Zn2HgS2Te (space group No. 119), at 6 GPa by HSE06 -> volume 22.8 Å³/atom
Ta4ReS10 (space group Cm) by rVV10 -> volume 19.5 Å³/atom
CoNi2Ga (space group No. 123), (001) plane strained biaxially by -2% by HSE06 -> volume 11.5 Å³/atom
GaSb3S3Te3 (space group Pm) by rev-vdW-DF2 -> volume 27.5 Å³/atom